Simulation summary

## 2H-AlN, H–O defect pair (Hᵢ–O_N), charge +1, spin 1/2, about Cs symmetry, nucleus: Al with 4 N at 1.88 to 1.90 Å, 3.96 Å from the atom with the most spin, mean of 2 alike
hybrid DFT (HSE06) results
remark: this charge is never the stable one; the isotropic part lacks core polarization
²⁷Al principal hyperfine constant Aii (smallest in magnitude): 23.8 MHz
intermediate-magnitude principal component of A(²⁷Al): 23.9 MHz
²⁷Al principal hyperfine constant Aii (largest in magnitude): 33.3 MHz

## alpha-Al2O3 [R-3c], C on Al's site next to a vacancy of Al, charge 0, spin 1, about C1 symmetry, nucleus: Al with 6 O at 1.81 to 2.05 Å, 4.23 Å from the atom with the most spin
hybrid DFT (HSE06) results
remark: the ground state is unsure; the isotropic part lacks core polarization
²⁷Al principal hyperfine constant Aii (smallest in magnitude): -9.80 MHz
intermediate-magnitude principal component of A(²⁷Al): -11.1 MHz
²⁷Al principal hyperfine constant Aii (largest in magnitude): -11.3 MHz